At the GGA-PBEsol level, Cs₄Si₂As₃P (#8) shows a density of 4.099 g cm⁻³, a ⟨d_NN⟩ of 2.814 Å, a unit-cell parameter a of 16.05 Å, a b of 6.349 Å, a unit-cell parameter c of 7.511 Å and a cell angle beta (conventional cell) of 116.7 deg.
At the MACE-MPA-0 (machine-learned potential) level, a Ta₂WCN₂(010) slab (#38) (d_slab = 4.4 Å) shows a surface energy γ of 2.62 J m-2.
According to HSE03, a B-on-Si substitution (B_Si) in SiGe₃O₈ (#5) (site fraction 1/4) has a computed largest energy gap near the Fermi level of 3.997 eV, a computed energy of the lowest unoccupied state relative to the highest occupied state of 1.130 eV, a total spin magnetic moment of the cell of 1 Bohr magnetons and a maximum spin magnetic moment on a single atom of 0.274 Bohr magnetons.
According to GGA-PBE, B20 nickel monosilicide (#198) has a density of states within about 0.2 eV of the Fermi energy of 0.349 states/eV per atom.